Calculated properties

We ran PBEsol on AuInAt4 (I-4) and found that its volume is 41.5 Å^3/atom.
We ran PBEsol on ScV2Ga4 (I4/mmm) and found that its volume is 15.0 Å^3/atom.